Simulation summary

| compound | symmetry | case | method | remark | result |
|---|---|---|---|---|---|
| Co6FePt | Cmmm | - | DFT (PBEsol) | - | longitudinal speed of sound in a polycrystal 5.779 km/s; transverse speed of sound in a polycrystal 3.068 km/s; elastic Debye temperature 455.9 K |
| CdAu2GeSe2Te2 | Fmm2 | - | PET-OMAD-S (machine-learned potential) | - | lowest optical phonon at the zone centre (negative if imaginary) 16.80 cm⁻¹ |
| LaAsO4 | I41/a | - | r2SCAN meta-GGA | - | computed smallest direct gap 4.946 eV |
| AlLiTl2H6 | Fm-3m | - | TASK | - | onset of strong absorption (10 per μm) 4.471 eV; reflectance at 589 nm 15.92 %; refractive index at 589 nm 2.328; extinction coefficient at 589 nm 0.000; refractive index at 193 nm 2.625; extinction coefficient at 193 nm 2.621 |
| C15 V2Ta | - | - | HSE06 hybrid DFT | doubtful: it includes the strain energy of another functional's geometry | energy of formation -0.17 eV per atom |
| RhCu | Pm-3m | - | HSE06 hybrid DFT | doubtful: it includes the strain energy of another functional's geometry | energy of formation 0.10 eV per atom |
| Al8AgNiPt2 | P2/m | - | MACE-MPA-0 (machine-learned potential) | - | volume 14.8 Å³ per atom |
| Co3Ni2 | P4/mmm | +0.75% biaxial strain in the (110) plane | MEAM (force field) | - | volume 11.1 Å³ per atom |